Calculated properties

We ran HSE06 on a Pt–Al defect pair (PtSi–AlSi) in silicon-I (charge 0, spin 1/2, about C1 symmetry, nucleus: Si with 4 Si at 2.35 to 2.36 Å, 3.78 Å from the atom with the most spin) and found that its Voronoi atomic spin population ρ is 0.025 electrons, its net s-electron spin within the atom's projector augmented-wave sphere is 0.002 electrons, its atomic p spin population ρp (PAW sphere) is 0.010 electrons and its atomic d spin population ρd (PAW sphere) is 0.001 electrons.